Calculated properties

## Ni8N (Fm-3m), +1.5% uniaxial strain along [001], other dimensions held
PBEsol+DMFT results
theoretical band gap: 0.00 eV

## Fe4Co4SiGe3 (Pm)
HSE06 hybrid DFT results
average DOS within approximately ±0.4 eV of the Fermi level: 0.306 states/eV per atom
spin polarization near the Fermi level: -24.00 %
maximum site-projected spin moment: 3.071 Bohr magnetons